cubic Ca3PbF8 (space group Pm-3m, no. 221) was studied in PET-MAD-S 1.6 (machine-learned potential), where its average volume per atom equals 14.5 Å³ per atom.